First-principles data

We ran HSE06 on carobbiite (potassium fluoride) and found that its theoretical min. direct gap is 8.26 eV and its theoretical electronic band gap Eg with SOC included is 8.24 eV. Experimentally, KF (Fm-3m) has a band gap of 10.7 eV (rocksalt).